DFT results

Task: estimate the r²SCAN+rVV10 result for tungsten incorporated on the niobium sublattice in SbNbS₄ (P6̄m2) (x_W = 25%) (remark: doubtful).
Answer: N(E) within ~0.4 eV of EF 0.439 states/eV per atom

Task: estimate the PBE result for Pd₄SiGe₃ (Pm).
Answer: N(E) within ~0.4 eV of EF 0.275 states/eV per atom

Q: What does PBEsol give for a neutral Ge vacancy in WGeSi (P4/nmm) (24-atom cell)?
A: The N(E) within ~0.4 eV of EF is 0.361 states/eV per atom.

Task: estimate the rev-vdW-DF2 result for Sn substituting for V in SbVSe4 (P-6m2) (under +2% of biaxial strain in the (0001) plane (on the ordered crystal's own axes), 1 in 4).
Answer: N(E) within ~0.4 eV of EF 0.601 states/eV per atom, DOS spin polarization near EF 7.56 % and largest single-site spin moment (m_max) 1.111 μ_B

Task: estimate the PBEsol result for Bi substituting for S (next to 3 Mo) in MoHfS4 (P-6m2) (25% Bi).
Answer: N(E) within ~0.4 eV of EF 0.556 states/eV per atom

Q: What does r²SCAN+D3(BJ)-ATM give for NbSiC₂ (P6₃mc)?
A: The N(E) within ~0.4 eV of EF is 0.383 states/eV per atom.

Task: estimate the r²SCAN result for magnesium incorporated on the silver sublattice in CoAg (R3̄m) (sublattice concentration 1/16).
Answer: N(E) within ~0.4 eV of EF 0.570 states/eV per atom, DOS spin polarization near EF -53.36 %, net spin magnetisation per cell 29.45 μ_B and largest single-site spin moment (m_max) 2.046 μ_B

Q: What does PBE give for a neutral H interstitial in InGaPSb (R3m) (28-atom cell)?
A: The N(E) within ~0.4 eV of EF is 0.198 states/eV per atom.

Task: estimate the PBE+D3(BJ) result for chlorine incorporated on the sulfur sublattice in Hf₂SSeTe₂ (P3m1) (sublattice concentration 1/4).
Answer: N(E) within ~0.4 eV of EF 0.454 states/eV per atom

Task: estimate the PBE result for titanium incorporated on the aluminum sublattice in Hf₂ZrAl (Pmm2) (x_Ti = 25%).
Answer: N(E) within ~0.4 eV of EF 0.967 states/eV per atom

Q: What does PBE give for O substituting for N (next to 2 Mo and 4 Ta) in TaMoN2 (Pmm2) (25% O)?
A: The N(E) within ~0.4 eV of EF is 0.531 states/eV per atom.

Task: estimate the PBE result for the neutral nitrogen interstitial in AlCu (R3̄m) (32-atom host supercell).
Answer: N(E) within ~0.4 eV of EF 0.320 states/eV per atom

Q: What does r²SCAN+SOC give for a neutral nitrogen vacancy defect (site 1 of 3) in HfZrTiN₃ (Imm2) (30-atom host supercell)?
A: The N(E) within ~0.4 eV of EF is 0.388 states/eV per atom.

Task: estimate the PBEsol result for a neutral P-on-Nb antisite (site 7 of 8) in Nb8As3P5 (Cm) (32-atom cell).
Answer: N(E) within ~0.4 eV of EF 0.367 states/eV per atom

Q: What does r²SCAN give for TiCoGe (P-62m)?
A: The N(E) within ~0.4 eV of EF is 0.653 states/eV per atom, the DOS spin polarization near EF is 0.02 % and the largest single-site spin moment (m_max) is 0.804 μ_B.

Task: estimate the r²SCAN+SOC result for a neutral Nb vacancy in TaNbC2 (R-3m) (28-atom cell).
Answer: N(E) within ~0.4 eV of EF 0.265 states/eV per atom

Task: estimate the PBE result for WNb2 (P-3m1) (under +1% of biaxial strain in the (0001) plane ({111} on the underlying cubic axes)).
Answer: N(E) within ~0.4 eV of EF 0.919 states/eV per atom

Task: estimate the PBEsol result for a neutral H interstitial in Ge5C (I-4m2) (30-atom cell).
Answer: N(E) within ~0.4 eV of EF 0.176 states/eV per atom

Q: What does LDA give for Zn₃As₂P₄ (P4̄3m)?
A: The N(E) within ~0.4 eV of EF is 0.238 states/eV per atom.

Task: estimate the PBEsol+D3(BJ) result for nitrogen incorporated on the oxygen sublattice (6-fold site) in BaCuO₂ (Cmcm) (x_N = 25%).
Answer: N(E) within ~0.4 eV of EF 0.459 states/eV per atom

Q: What does r²SCAN give for a neutral titanium vacancy defect (next to 6 N) in Ti₂NbCN₂ (P3m1) (24-atom host supercell)?
A: The N(E) within ~0.4 eV of EF is 0.326 states/eV per atom.

Q: What does rev-vdW-DF2 give for C15 ZrV₂?
A: The N(E) within ~0.4 eV of EF is 1.612 states/eV per atom.

Q: What does RPBE give for Ta₃Nb₄VC₆N₂ (Cm)?
A: The N(E) within ~0.4 eV of EF is 0.654 states/eV per atom.

Q: What does LDA give for yttrium incorporated on the calcium sublattice in CaSi₂ (C2/m) (sublattice concentration 1/12)?
A: The N(E) within ~0.4 eV of EF is 0.303 states/eV per atom.

Q: What does PBE give for arsenic incorporated on the germanium sublattice in Pd₄GeSi₃ (R3) (sublattice concentration 1/4)?
A: The N(E) within ~0.4 eV of EF is 0.372 states/eV per atom.

Task: estimate the PBEsol result for substitutional zinc in hcp Cu (biaxial ε∥ = -1.2% on (0001), 2.78% Zn).
Answer: N(E) within ~0.4 eV of EF 0.313 states/eV per atom

Task: estimate the LDA result for PtPdAl₂ (P4/mmm).
Answer: N(E) within ~0.4 eV of EF 0.335 states/eV per atom

Q: What does r²SCAN give for SrCd (Pm-3m)?
A: The N(E) within ~0.4 eV of EF is 0.704 states/eV per atom.

Q: What does PBE give for phosphorus incorporated on the carbon sublattice (next to 3 Si and 1 Ta) in TaSiC₂ (P6₃mc) (sublattice concentration 1/16)?
A: The N(E) within ~0.4 eV of EF is 0.349 states/eV per atom.

Q: What does PBE give for SnGe (F4̄3m)?
A: The N(E) within ~0.4 eV of EF is 0.077 states/eV per atom, the G_Hill is 29.05 GPa, the VRH-averaged elastic modulus E is 71.85 GPa, the alloy formation energy referenced to the Fd3̄m phases of germanium and tin is 28.43 meV/atom, the isotropic Poisson ratio (VRH) is 0.236 and the longitudinal sound velocity vl (polycrystalline) is 3.989 km/s.

Task: estimate the PBEsol result for a neutral germanium vacancy defect (next to 3 C) in Ge₃C (P6₃mc) (32-atom host supercell) (remark: doubtful).
Answer: N(E) within ~0.4 eV of EF 0.205 states/eV per atom

Q: What does LDA give for a neutral bromine-on-chlorine antisite (site 1 of 2) in Ru₂Cl₃Br₃ (Amm2) (32-atom host supercell) (remark: doubtful)?
A: The N(E) within ~0.4 eV of EF is 0.633 states/eV per atom.